DFT results

vdW-DF-cx gives In substituting for Zn in Ge2 La1 Pd1 Zn1 (I-4m2) (1 in every 5 substituted) an average DOS within approximately ±0.4 eV of the Fermi level of 0.261 states/eV per atom.

r²SCAN gives W substituting for Mo in Al1 Mo1 N1 Ti1 (P6₃mc) (1 in every 8 substituted) an average DOS within approximately ±0.4 eV of the Fermi level of 0.552 states/eV per atom.

AM05 predicts that Mn1 Se8 Ti4 (R-3m) has an average DOS within approximately ±0.4 eV of the Fermi level of 0.547 states/eV per atom, a spin polarisation in the vicinity of the Fermi level of 1.74 % and a maximum site-projected spin moment of 3.966 μ_B.

optPBE-vdW predicts that Te substituting for Se in Hf1 S2 Se2 Ta1 (P-3m1) (1 in every 8 substituted) has an average DOS within approximately ±0.4 eV of the Fermi level of 0.351 states/eV per atom.